| Crystal | Symmetry | Theory | Average nearest-neighbor distance around Bi (CN = 4) [Å] |
|---|---|---|---|
| K4Ca2Cd2Bi3Sb | Fmm2 | HSE06 | 3.132 |
| Ga4AlP2Bi3 | Cm | r2SCAN | 2.704 |